* Zr interstitial within a freestanding 1T-ZrSe$_2$ monolayer: HSE06 hybrid DFT (remark: a shallow level, mostly set by the cell's size; depends on the cell's size; such values missed their lab check) ε(+/2+) − E$_v$ 0.78 eV, E$_c$ − ε(+/2+) 0.42 eV, absolute (+2/+1) transition level (vacuum level = 0) -5.39 eV
* N solute at the 52.2° asymmetric Σ75 (3 -4 0)/(2 -11 10) boundary in NiAl (CsCl structure), most stable arrangement found, 3.25 solute atoms per nm²: r2SCAN + Landauer transport (remark: this method missed its lab check on pure metals' clean boundaries; may depend on the cell's size; may not be converged) ASR (area-specific resistance) 1.00 fΩ m², electron reflection coefficient R (mean), (3 -4 0) side incidence 50.6 %, electron reflection coefficient R (mean), (2 -11 10) side incidence 51.1 %, area-normalised Landauer conductance, G/A 0.5065 ×10¹⁵ S/m²
* wurtzite GaN alloyed with B at 4.17% of the cation sites, (0001) film, +2% biaxial strain, Ga$_{46}$B$_2$N$_{48}$ SQS cell, homogeneous polarization switching via the h-BN-like structure: HSE06 on r2SCAN+rVV10 geometries (remark: not checked against measurements) transition-state energy for polarization switching, relative to the initial polar state 457.8 meV per formula unit
* a-In–Ga–Zn–O with cation ratio In:Ga:Zn = 1:2:1, Zn atom (bonded to 4 O at 1.89 to 2.00 Å), undefected host, quenched structure no. 2: r2SCAN with semicore states (remark: such values missed their lab check; a learned potential made the glass; the sign means little, as η is near 1) zinc-67 quadrupolar coupling C_Q 12.8 MHz